First-principles data

## Cs3MnF7 (P4/mbm)
PBE0 results
calculated largest energy gap near the Fermi level: 5.081 eV
calculated E_LUMO − E_HOMO: 5.081 eV
maximum local spin moment: 2.658 μB

## Yb2FeS4 (Fd-3m), neutral Fe vacancy, 28-atom cell
GGA-PBEsol results
mean outward displacement of first-shell atoms from the defect site: 0.170 Å
maximum displacement of a host atom from its unrelaxed position: 0.172 Å

## trigonal Ta2Mo2CN (P-3m1), (10-10) surface plane, 13.4-Å-thick slab
MVS results
D(E) averaged from about 0.2 eV below to about 0.2 eV above E_F: 0.654 states/eV per atom

## tetragonal Rb2VCl4Br2 (I4/mmm), (101) surface plane, 11.5-Å-thick slab
HISS results
valence band maximum below the vacuum level: 7.60 eV

## Y6AsSe5 (C2/m), Cl substituting for Se (site 2 of 3), 1 in 15
r²SCAN results
lattice parameter a: 7.064 Å
cell length b: 12.25 Å
cell length c: 7.072 Å
average distance from the impurity site to the 6 nearest atoms: 3.015 Å
atomic volume change ΔΩ/Ω_0: -0.261 %

## monoclinic Y4N2Br5Cl (Cm)
TPSS results
remark: doubtful: it includes the strain energy of another functional's geometry
energy relative to the composition-weighted average of Y2NCl3 and Y2NBr3 in their C2/m forms: -0.218 meV per atom

## W3B2 (P4/mbm), (101) surface, 7.0 Å film
r²SCAN results
calculated band gap: 0.00 eV

## monoclinic Zn2STe (Cm), bismuth incorporated on the tellurium sublattice (site 2 of 3), 1 of 9 replaced
GGA-PBEsol results
calculated E_LUMO − E_HOMO: 0.000 eV

## TiMoAl4, film, in (001) orientation,, approximately 12 Å in thickness, {001}-oriented with respect to the parent tetragonal axes
rev-vdW-DF2 results
WF: 4.43 eV

## tetragonal SrAcO2I (I4mm), tellurium incorporated on the iodine sublattice, 1 of 5 replaced
SevenNet-0 (machine-learned potential) results
substitution energy E_sub: 1.21 eV

## Cu, substitutional vanadium, with 6.25% vanadium
DFT-LDA results
D(E) averaged from about 0.4 eV below to about 0.4 eV above E_F: 0.529 states/eV per atom
spin polarisation in the vicinity of the Fermi level: 18.22 %
total magnetic moment per cell: 2.264 μB
maximum local spin moment: 1.483 μB

## MgNbPd6 (P4/mmm), neutral Pd vacancy (next to 4 Mg and 8 Pd), 32-atom cell
HISS results
D(E) averaged from about 0.4 eV below to about 0.4 eV above E_F: 0.184 states/eV per atom

## hexagonal Mg3Y3Rh2Zn (P-62m), (10-10) surface plane, 6.4-Å-thick slab
r²SCAN results
surface formation energy: 1.24 J/m2

## tetragonal MnBiO4 (I41/amd), (110) surface plane, 10.2-Å-thick slab
HISS results
maximum local spin moment: 2.265 μB

## orthorhombic Na2NiO2 (Cmc21), gallium incorporated on the nickel sublattice, 1 of 6 replaced
r²SCAN results
total magnetic moment per cell: 1 μB
maximum local spin moment: 0.501 μB

## tetragonal Pt9AuCu2 (P4/mmm), neutral platinum vacancy (site 4 of 4), 48 atoms per supercell
r²SCAN results
mean outward displacement of first-shell atoms from the defect site: -0.048 Å
maximum displacement of a host atom from its unrelaxed position: 0.114 Å

## ScIr2In (P4/mmm), neutral Ir vacancy, 32-atom cell
MVS results
D(E) averaged from about 0.4 eV below to about 0.4 eV above E_F: 0.275 states/eV per atom

## trigonal TiMo2SiC4 (P3m1), (11-20) surface plane, 8.3-Å-thick slab
r2SCAN+SOC results
valence band maximum below the vacuum level: 4.23 eV

## monoclinic Mg3Se2Te (Cc), arsenic incorporated on the selenium sublattice (site 1 of 2), 1 of 16 replaced
HSE results
lattice parameter a: 7.465 Å
cell length b: 13.08 Å
cell length c: 7.440 Å
average distance from the impurity site to the 4 nearest atoms: 2.640 Å
atomic volume change ΔΩ/Ω_0: 0.257 %

## orthorhombic SrMg2Pt (Cmcm), (001) surface plane, 12.2-Å-thick slab
r²SCAN results
D(E) averaged from about 0.2 eV below to about 0.2 eV above E_F: 0.504 states/eV per atom

## trigonal HgZn2S2Te (P3m1)
Stillinger-Weber (force field) results
c44: 21.82 GPa
Poisson's ratio from the Hill-averaged bulk and shear moduli: 0.360

## monoclinic PdZrWSe6 (Cm), two-dimensional crystal, 2L
HSE06+D3(BJ) results
calculated band gap: 0.00 eV

## monoclinic TaSnPt2Se8 (Pm), two-dimensional crystal, 2L
r2SCAN+D3(BJ) results
D(E) averaged from about 0.2 eV below to about 0.2 eV above E_F: 0.291 states/eV per atom

## trigonal Pt5S5Se4Te (P3m1), neutral oxygen interstitial, 45 atoms per supercell
GFN1-xTB (tight binding) results
D(E) averaged from about 0.4 eV below to about 0.4 eV above E_F: 0.261 states/eV per atom